First-principles data

According to r2SCAN ΔSCF, the O atom (of those within 4 Å) whose 1s level changes most at an O vacancy (charge +2) in a-In–Ga–Zn–O with cation ratio In:Ga:Zn = 1:3:6 (remark: not checked against measurements; a learned potential made the glass; without the cell's charged background, about 0.2 eV higher per unit of positive charge; some sites aren't minima in HSE06; most sites include a lasting rearrangement of the glass) has an O 1s BE shift vs. the defect-free film's O mean (average of 37 sites) of 0.35 eV, a shift in O 1s core-electron binding energy (ΔCEBE) from the O average of the film without defects, minimum of 37 sites of -0.86 eV, a highest of 37 site-resolved oxygen 1s binding-energy shifts, with the oxygen mean in the defect-free film taken as zero of 1.16 eV, an O 1s XPS binding energy shift from the oxygen average of the defect-free film, mean of the 4 sites coordinated to 2 Ga and 1 Zn of 0.36 eV, an O 1s XPS binding energy shift from the oxygen average of the defect-free film, mean of the 3 sites coordinated to 2 Ga and 2 Zn of 0.99 eV and an O 1s XPS binding energy shift from the oxygen average of the defect-free film, mean of the 3 sites coordinated to 1 Ga and 2 Zn of -0.23 eV.
At the HSE06 ΔSCF on r2SCAN geometries level, an O atom (of a hydroxyl; neighbours Ga at 1.88 Å (which has 4 O), Ga at 1.88 Å (5 O); H at 1.015 Å; 1.01 Å from the defect) at interstitial H (charge -1; as a hydroxyl; nearest metals Ga at 2.4 Å, Ga at 2.4 Å, Ga at 2.5 Å, Ga at 3.0 Å and Ga at 3.2 Å) in Ga2O3 (amorphous) (remark: a learned potential made the glass; metals trap two of the electrons; without the cell's charged background, about 0.2 eV higher per unit of positive charge) shows a ΔBE(O 1s) relative to the O mean in the defect-free film of 1.50 eV.
According to r2SCAN ΔSCF on HSE06 geometries, an O atom (bonded to 3 Hf at 2.04 to 2.16 Å; 5.1 Å from the defect's centre; 5.8 Å into the amorphous HfO2 from the other interface) at an O vacancy (charge -2; spin moment 2 μB; 5.1 Å into the amorphous HfO2 from the interface) in a stack of all-amorphous HfO2-on-Al2O3 stack (remark: atoms' shifts narrowly missed their lab check; one small model of the interface; the mean of any spin-split line; includes a wider rearrangement of the stack) has an O 1s chemical shift from the average binding energy in the bulk-like region of the amorphous HfO2 in the absence of the defect of -0.71 eV.
According to HSE06 ΔSCF on r2SCAN geometries, an O atom (neighbours Ga at 1.82 Å (which has 4 O), Ga at 2.07 Å (4 O), In at 2.12 Å (6 O); 3.53 Å from the defect) at an O vacancy holding one H (charge -1; as H on metal; the missing O was bonded to 1 In, 1 Ga and 2 Zn; nearest metals Zn at 1.3 Å, Ga at 1.9 Å, Zn at 1.9 Å, In at 2.6 Å and Ga at 3.2 Å) in amorphous InGaZnO4 (cooled at 3 K/ps) (remark: not checked against measurements; a learned potential made the glass; it may ionize in a larger cell; metals trap two of the electrons, and in HSE06 such forms are almost never as stable as charge +1; without the cell's charged background, about 0.2 eV higher per unit of positive charge) has a ΔBE(O 1s) relative to the O mean in the defect-free film of -0.49 eV.
According to LAK ΔSCF on r2SCAN geometries, an O atom (of a hydroxyl; neighbours Ga at 1.92 Å (which has 4 O), In at 2.17 Å (5 O); H at 0.974 Å; 0.97 Å from the defect) at interstitial H (charge -1; as a hydroxyl; nearest metals Ga at 2.4 Å, In at 2.7 Å, In at 2.8 Å, Ga at 3.0 Å and Ga at 3.1 Å) in amorphous In-Ga oxide (In:Ga = 1:1) (remark: a learned potential made the glass; it may ionize in a larger cell; metals trap two of the electrons, and in HSE06 such forms are almost never as stable as charge +1; without the cell's charged background, about 0.2 eV higher per unit of positive charge) has a ΔBE(O 1s) relative to the O mean in the defect-free film of 1.77 eV.
At the r2SCAN ΔSCF on r2SCAN+rVV10 geometries level, an O atom (in O2S; bonded to S, and to Si of the surface) of reacted SO2 (turned into CH3O2S (with CH3 from the slab, on Si)) on α-cristobalite SiO2(101) with 2.4 OSiMe3 and 2.4 OH per nm² (coverage 0.61 per nm²) (remark: not checked against measurements; one of several forms of this termination; other products may be lower) shows an O 1s binding energy shift relative to O bonded to S in gas-phase SO2 of -2.84 eV, an initial-state term of ΔEB(O 1s) relative to O attached to S in SO2 gas of -1.47 eV and a screening contribution to the O 1s binding energy shift with respect to O bound to S in gaseous SO2 of -1.37 eV.
According to HSE06 ΔSCF on r2SCAN geometries, the molybdenum–aluminum complex (Mo_In–Al_In) in cubic indium oxide (charge +3, on the In site with 6 O at 2.18 Å and the In site with 6 O at 2.13 to 2.23 Å, atom: O with 1 Mo at 1.82 Å and 2 In at 2.36 to 2.39 Å, 1.8 Å from the defect) (remark: such values missed their lab check) has an O 1s BE shift vs. pristine crystal of 1.91 eV.
At the LAK ΔSCF on r2SCAN geometries level, an O atom (neighbours Ga at 1.82 Å (which has 4 O), Ga at 1.87 Å (5 O), Zn at 1.94 Å (4 O)) in a-In–Ga–Zn–O with cation ratio In:Ga:Zn = 1:4:1 (quenched sample no. 6, free of defects) (remark: not checked against measurements; a learned potential made the glass) shows a ΔBE(O 1s) relative to the O mean in the defect-free film of -0.28 eV.